First-principles data

CuAsTe (Pnma); PBEsol (remark: without LO-TO splitting); top optical phonon 247 cm-1